Calculated properties

[PBEsol] BaSn3 (P63/mmc): calculated density = 6.74 g cm⁻³, Fermi-level density of states = 0.44 per eV per atom
[GW (G0W0@r2SCAN)] InCl3 (P63/mcm), start: r²SCAN: calculated energy gap = 6.1 eV
[r2SCAN+rVV10] RbO2H (Cmc21): net magnetic moment μ = 0.0 Bohr magnetons per atom
[r2SCAN, of the electrons alone, at long wavelengths] NiHfSe2 (P3m1): refr. index = 2.996, birefringence = 1.026
[r2SCAN+D4] AlPO4 (C2221): heat of formation = -2.9 eV/atom [experiment: AlPO4 (phase not stated): formation enthalpy = -1733.8 kJ/mol (single crystal, 298 K)]
[r2SCAN+D4] SeCl2 (P41212): calculated smallest direct gap = 2.01 eV
[r2SCAN+rVV10] Tl3NbS4 (I-43m): calculated density = 6.22 g cm⁻³, decomposition energy (negative if stable) = -39 meV atom⁻¹, cohesive energy = 4.04 eV/atom
[r2SCAN] Heusler Pd2HfAl: mean atomic volume = 16 A^3/atom
[r2SCAN+rVV10] ZnBeSi2O6 (R-3): heat of formation = -2.6 eV/atom
[a learned potential, at 300 K with vibrations, on a structure that the potential relaxed and DFT didn't] ZrGe (Cmcm): MLIP atomic volume at room temperature with phonon contributions = 19.62 A^3/atom
[r2SCAN] Rb3Nb(O2)4 (I-42m): maximum electromechanical coupling coefficient k_t² = 1.4 %, maximum longitudinal piezoelectric strain coefficient = 8.8 pC/N, maximum longitudinal piezoelectric stress coefficient = 0.22 C m⁻², maximum e31,f = 0.47 C m⁻², largest g33 over all crystal orientations = 119.7 mV m/N, maximum energy harvesting figure of merit e31,f²/ε = 2.4 GPa
[r2SCAN] rhombohedral BiAlO3: high-frequency dielectric constant ε∞ = 5.43, lowest optical phonon frequency ω_opt(Γ) = 76 1/cm, highest zone-centre phonon wavenumber with the longitudinal-optical (LO) correction = 743 1/cm
[r2SCAN] Na3PO4 (Pnma): heat of formation = -2.4 eV/atom [experiment: Na3PO4 (P-421c): formation enthalpy = -460 kcal/mol (298 K)]
[Boltzmann equation in PET-MAD, on a structure that the potential relaxed and DFT didn't] SrAl2GeO6 (C2/m), temperature: 300: proportion of lattice thermal conductivity due to interband phonon tunnelling at room temperature (Boltzmann transport, machine-learned interatomic potential) = 3 %, proportion of heat-carrying phonon scattering due to 4-phonon interactions at room temperature (Peierls-Boltzmann equation, machine-learning force field) = 3 %, thermal-conductivity-weighted median phonon mean free path at room temperature from the BTE with a machine-learning interatomic potential = 22.1 nm
[r2SCAN+rVV10] Sr3Ge3H2 (C2/m): heat of formation = -0.7 eV/atom
[r2SCAN, for the best-conducting or the mean polarisation] Ba3Nb16O23 (Cmmm) (remark: above a zero of ε1 at 0.61 eV that is too damped to count): energy ħω_pl of the lowest plasma resonance (highest-conductivity or mean polarisation) = 13.22 eV